Computed values

crystal  space group  system  theory  remark  result
m-HfO₂  -  N_O-Sc_Hf complex  HSE06  N_O–Sc_Hf(+4) has rearranged away from the named sites; shallow levels aren't counted  highest stable charge 4 e
low quartz (SiO₂)  -  Al_Si-Kᵢ complex  HSE06  shallow levels aren't counted  highest stable charge 1 e
wurtzite AlN  P63mc  C on N's site next to Mg on Al's site  HSE06  C_N–Mg_Al(+5) can rearrange into a lower defect; C_N–Mg_Al(+5) may not be converged; shallow levels aren't counted  highest stable charge 5 e
beta-Ga₂O₃  C2/m, no. 12  Ca_Ga-Zr_Ga complex  HSE06  shallow levels aren't counted  highest stable charge 1 e; lowest stable charge 0 e
4H-SiC  -  Si-site vanadium next to a F interstitial  HSE06  shallow levels aren't counted  highest stable charge 2 e; lowest stable charge -2 e
HfZrO₄  Pc, no. 7  Al_Hf-Sr_Hf complex, ordered arrangement of the alloy atoms  HSE06  the host may rearrange around Al_Hf–Sr_Hf(0); shallow levels aren't counted  highest stable charge 0 e
diamond cubic Si  Fd-3m  C on Si's site next to C on Si's site  HSE06  shallow levels aren't counted  highest stable charge 0 e; lowest stable charge -2 e
wurtzite GaN  P63mc  Ca on Ga's site next to S on N's site  HSE06  shallow levels aren't counted  highest stable charge 1 e; lowest stable charge 0 e
zinc-blende GaP  F-43m  Mg on Ga's site next to interstitial H  HSE06  shallow levels aren't counted  highest stable charge 0 e; lowest stable charge -2 e
beta-Si₃N₄  -  Mg_Si-Si_N complex  HSE06  shallow levels aren't counted  highest stable charge 3 e; lowest stable charge -3 e
m-ZrO₂  -  N_O  HSE06  shallow levels aren't counted  highest stable charge 5 e; lowest stable charge -1 e
rutile GeO2  P42/mnm  F on O's site next to N on O's site  HSE06  F_O–N_O(+6) may not be converged; the host may rearrange around F_O–N_O(+6); shallow levels aren't counted  highest stable charge 6 e
ZnO  -  Ag_Zn-Sn_Zn complex  HSE06  shallow levels aren't counted  highest stable charge 2 e; lowest stable charge 1 e
alpha-Al₂O₃  -  Ga_Al-Vac_O complex  HSE06  shallow levels aren't counted  highest stable charge 2 e; lowest stable charge -2 e
diamond-cubic Ge  Fd-3m  In on Ge's site next to N on Ge's site  HSE06  shallow levels aren't counted  highest stable charge 0 e; lowest stable charge -1 e
cubic diamond (C)  -  Al_C-Ge_C complex  HSE06  shallow levels aren't counted  highest stable charge 1 e; lowest stable charge -1 e
hexagonal La₂O₃  -  F_O-Ge_La complex  HSE06  shallow levels aren't counted  highest stable charge 2 e; lowest stable charge -4 e